Computed values

free-standing (001) slab of monoclinic (P21/c) HfO₂ with 6 cation layers, 2×1 cell, bare, doped with 2 Sm for Hf and 1 O vacancy per 53 Å² cell, dopants in the outermost cation layer by LDA on r2SCAN+rVV10 geometries (remark: the same calculation in r2SCAN+rVV10 missed its lab check; includes a lasting rearrangement of the host; the doped film is only metastable with the dopants in the middle) -> ΔE_seg from the slab center, negative if favorable -1.468 eV per Sm
free-standing (1̄11) slab of monoclinic (P21/c) ZrO₂ with 6 cation layers, bare, doped with 2 Sm for Zr and 1 O vacancy per 44 Å² cell, dopants in the outermost cation layer by PBEsol on r2SCAN+rVV10 geometries (remark: the same calculation in r2SCAN+rVV10 missed its lab check) -> ΔE_seg from the slab center, negative if favorable -1.090 eV per Sm